crystal  symmetry  system  functional  remark  result
bilayer model 2 of a-SiO2 on top of a-InGaZnO4  -  O atom (bonded to 2 Si at 1.59 to 1.63 Å with an angle of 132°; 4.6 Å into the amorphous SiO2 from the interface) in a stack  PBEsol ΔSCF on HSE06 geometries  atoms' shifts narrowly missed their lab check; one small model of the interface; includes this model's interface dipole  core-level shift (CLS) of O 1s from its mean binding energy at interior sites of the amorphous InGaZnO4 1.89 eV; initial-state O 1s core-level shift with respect to the average line position inside the a-InGaZnO4 0.10 eV; final-state screening component of the O 1s XPS shift from the mean line in the bulk-like region of the amorphous InGaZnO4 1.79 eV
dissociation of SiHF2Br into SiF2Br and H in the gas phase  -  -  ωB97M-V//ωB97X-D3(BJ)  not checked against measurements  bond dissociation energy at 0 K 4.08 eV
gas-phase reaction NH3 + Si(OCH3)(OSiH3)3 → CH3OH + Si(NH2)(OSiH3)3  -  second reactant: a molecular model of a methoxy group; surface modeled: silica  PW6B95-D3(BJ)//ωB97X-D3(BJ)  not checked against measurements  ΔH_r(T = 298 K) 48.1 kJ/mol
*Al(N(CH3)2)3Cl → *Al(N(CH3)2)3 + *Cl on NiAl(110) (Al/Ni termination)  -  -  harmonic transition-state theory on r2SCAN+rVV10//rev-vdW-DF2  the same calculation in rev-vdW-DF2 missed its lab check on barriers  log10 k_f(200 °C) in s⁻¹ 7.2; log10 k_f(300 °C) in s⁻¹ 8.4; log10 k_f(400 °C) in s⁻¹ 9.3; log10 of the reverse reaction rate per site in s⁻¹ at unit coverages and 300 °C 3.9
gas-phase dissociative electron attachment e⁻ + TiCl3(NHMe) → TiCl2(NHMe) + Cl⁻  -  -  PBE0-D3(BJ)//ωB97X-D3(BJ)  not checked against measurements  thermochemical threshold E_th(0 K) 0.52 eV
Cu on W's site in free-standing monolayer 2H-WSe2  -  -  DFT-HSE06  not checked against measurements  charge-neutral formation energy from face-centered cubic copper and body-centered cubic tungsten 4.93 eV
HfCp2Me2 adsorbed on bare monoclinic WO3(001)  -  non-dissociative adsorption, θ = 0.92 nm⁻²  RPBE-D3//r2SCAN+rVV10  not checked against measurements; at best metastable, as a reacted form is lower in r2SCAN+rVV10  electronic adsorption energy ΔE_ads, exothermic negative -1.09 eV
potassium–platinum neutral-atom pair in isolation  -  lowest state found, φ defined by V(r) = (Z_1Z_2e²/4πε_0r)φ(r)  scalar-relativistic r2SCAN  not checked against measurements; lacks spin-orbit coupling, which matters here  screening function at r = 1.6 Å 0.000530; screening function at r = 1.8 Å 0.000106; screening function at r = 2 Å -8.67e-05; screening function at r = 2.2 Å -0.000177
clean 2×1-reconstructed Si(001) surface  -  band of the scissor of SiH2 bonded to C and Si (mixed with the antisymmetric deformation of SiH3 bonded to Si; one mode per cell) at the reacting site after the step Si2H6(g) → Si2H5* + H* (at the two atoms of one dimer (bare Si and bare C)), cell covering 2.4 square nanometres  rev-vdW-DF2  not checked against measurements; the product may have lower forms  out-of-plane IR intensity per cell 0.4 km/mol
wurtzite-structure GaN with 16.7% of its cation sites occupied by Gd  -  (0001) film, ε_xx = ε_yy = 0%, single SQS cell (Ga40Gd8N48)  DFT (LDA)  the same calculation in r2SCAN+rVV10 missed its lab check  ε_∞ perpendicular to c 6.26; out-of-plane optical dielectric constant (parallel to c) 6.36
PtAl2  Fm-3m  H trapped at a vacancy of Pt, H next to 2 Al  r2SCAN+rVV10 on rescaled r2SCAN geometries  not checked against measurements  binding energy of interstitial hydrogen to the vacancy excluding ZPE (positive for attraction) 0.63 eV; H–vacancy binding energy (relative to interstitial H, positive for attraction, with r2SCAN ZPE correction) 0.63 eV
SiH(NMe2)3 adsorbed on θ-TaN(0001), with a full layer of NH in the places of the next N  -  non-dissociative adsorption, θ = 1.12 nm⁻²  r2SCAN+rVV10  an idealized termination  net QTAIM charge of the adsorbate 0.00 e; change in work function on adsorption (ΔΦ) 0.14 eV